rev-vdW-DF2 predicts that the reaction Rh(MeCp)(chd)* → Rh(chd)* + (MeCp)* on Rh(211) precovered with 7.9 O per nm² (1.78 nm² cell, chd: 1,3-cyclohexadiene) (remark: the layer rearranges into a higher form than its reference, and a lower one may exist) has a d(Rh–C) at the transition state for the bond being cleaved of 2.54 Å, an absolute value of the transition-state imaginary frequency, frozen slab of 80 cm-1, a net Bader charge of the adsorbate at the transition state of 0.33 e and an E_ZPE(TS) − E_ZPE(IS) of -0.03 eV.